With transition-state theory on r2SCAN+rVV10 (no better than guessing on published processes), we obtain for the initial uptake of (1-ethyl-1,4-cyclohexadiene)(ethylbenzene)ruthenium after the inhibitor acetylacetone (enol) (100 Pa; a layer with a one-molecule gap in each cell wherever it stays) on bare TiN(100) versus amorphous SiO2 with 4.1 OH per nm² (partial pressure of the precursor: 10 Pa) (remark: this method missed its lab check on sticking probabilities; first steps on ideal surfaces, not a film's selectivity; one patch of a glass that a learned potential made; the limits are for a further step that takes 1 s or no time; the reference surface relaxed to a lower form; the slab has a lower form; this approach missed its lab check on selectivity; uptake on SiO2 is rough; uptake on TiN(100) is rough) a lower limit of log10 of the uptake rate on TiN(100) over that on SiO2 at 150 °C of -25.0, a lower limit of log10 of the uptake rate on TiN(100) over that on SiO2 at 250 °C of -21.0, a lower limit of log10 of the uptake rate on TiN(100) over that on SiO2 at 350 °C of -17.7, an upper end of the estimated range of log10 of the TiN(100)-to-SiO2 uptake rate ratio at 150 °C of -20.6, an upper end of the estimated range of log10 of the TiN(100)-to-SiO2 uptake rate ratio at 250 °C of -13.8 and an upper end of the estimated range of log10 of the TiN(100)-to-SiO2 uptake rate ratio at 350 °C of -10.1.